Simulation summary

formula  space group  system  functional  remark  gallium-69 hyperfine parameter along the principal axis of weakest coupling [MHz]  ⁶⁹Ga A-tensor eigenvalue of intermediate magnitude [MHz]  ⁶⁹Ga principal hyperfine coupling constant (largest in magnitude) [MHz]
wurtzite GaN  P63mc  Mn on Ga's site next to S on N's site, charge 0, spin 5/2, about Cs symmetry, nucleus: Ga with 4 N at 1.91 to 1.96 Å, 3.22 Å from the atom with the most spin, mean of 2 alike  HSE06  the isotropic part lacks core polarization  9.32  10.0  11.9